trigonal Ru3Pt2Ni [P3m1]
functional: DFT-LDA
density of states within about 0.2 eV of the Fermi energy: 1.275 states/eV per atom

triclinic ordered RhAl0.5In0.5O4 [P-1]
functional: PET-OMat-S (machine-learned potential)
G_Hill: 82.75 GPa
VRH-averaged elastic modulus E: 216.3 GPa
ν (Hill average): 0.307
longitudinal acoustic velocity (polycrystalline average): 7.039 km/s
shear sound speed (polycrystalline): 3.713 km/s
Debye temperature from elastic constants: 556.3 K

monoclinic C4H4S2 [P21]
functional: HSE06+D3
calculated E_g: 2.90 eV

hexagonal Ni3CuInBi [P-6m2]
functional: HISS+SOC
volume per atom: 14.5 Å³/atom

In3Al3Sb2As4 [P3m1]
functional: GGA-PBEsol
heat of formation: -0.20 eV atom⁻¹

tetragonal Ag3Ni [P4/mmm]
functional: GGA-PBEsol
mass density: 10.57 g/cm3
mean nearest-neighbour distance: 2.678 angstrom
unit cell dimension a: 2.817 angstrom
unit cell dimension c: 7.571 angstrom
mean distance d_avg of the 12 nearest atoms from the Ag site: 2.799 angstrom

triclinic C10H4Cl2N2S [P-1], 1.5 GPa
functional: mTASK
remark: doubtful
orientationally averaged effective hole mass (harmonic average): 1.715 m_0

rhombohedral ordered Mg0.2Zn0.8S0.6Te0.4 [R3m]
functional: GGA-PBEsol
remark: doubtful: the gap is so narrow that the bands may be inverted
orientationally averaged effective hole mass (harmonic average): 0.326 m_0

triclinic C23H25NO4 [P-1]
functional: rVV10
remark: doubtful: the cell isn't fully relaxed; without LO-TO splitting
ω_max(Γ): 3163 1/cm

monoclinic ordered TiS0.5Se1.5 [P21/m]
functional: HSE
remark: doubtful: it includes the strain energy of another functional's geometry
heat of formation: -1.19 eV atom⁻¹

tetragonal BaMgCu [P4/nmm], +2% equibiaxial strain in (001)
functional: r²SCAN
remark: doubtful
lattice strain perpendicular to the (001) planes: -3.919 %

Cd2Zn2Se3Te [C2]
functional: vdW-DF-C09
calculated direct gap E_g,dir: 0.881 eV

Hf3Pt2NiSi3 [P3m1]
functional: WC
remark: doubtful: it includes the strain energy of another functional's geometry
heat of formation: -0.94 eV atom⁻¹

rhombohedral Al7PAs2Sb4 [R3m], fixed Ga7PAs2Sb4 cell
functional: r²SCAN
mean nearest-neighbour distance: 2.514 angstrom
mean distance d_avg of the 4 nearest atoms from the Al site: 2.564 angstrom

SnF3Br [Pmmn]
functional: vdW-DF-C09
remark: doubtful: it includes the strain energy of another functional's geometry
heat of formation: -1.92 eV atom⁻¹

triclinic PbSnTe2 [P-1], C2/m-type ordering
functional: N12
remark: doubtful: it includes the strain energy of another functional's geometry
energy relative to the Amm2 ordering: 0.635 meV per atom

monoclinic Ca2TiSnPN3 [Pm]
functional: MACE-MPA-0 (machine-learned potential)
remark: without LO-TO splitting
ω_max(Γ): 578 1/cm

orthorhombic ZnIn2SnSb4 [Fmm2]
functional: SOGGA
volume per atom: 32.5 Å³/atom

orthorhombic ordered FeCo2Si1.5Ge0.5 [Pmm2], uniaxial [001] strain of -1%
functional: GGA-PBEsol
maximum distance from Si to its first-shell neighbors: 2.551 angstrom
mean transverse strain ε_trans: 0.258 %

ilmenite nickel titanate, uniaxial [0001] strain of -2%
functional: PBEsol+DMFT
largest persistent d-electron local moment in the paramagnet: 1.851 μB
max. d-shell μ_inst: 1.896 μB

Y2FeNiGe4 [Amm2]
functional: HSE
heat of formation: -0.48 eV atom⁻¹

triclinic C4H5NO4S [P-1], +4.5% biaxial strain parallel to (001), zero out-of-plane strain
functional: B3LYP
calculated E_g: 5.42 eV

monoclinic PrVOSe2 [C2/m], -0.5% equibiaxial strain in (001)
functional: PET-OMat-S (machine-learned potential)
volume per atom: 19.3 Å³/atom

rhombohedral ordered Zn0.25Hg0.75S0.25Te0.75 [R3m]
functional: r²SCAN
heat of formation: -0.26 eV atom⁻¹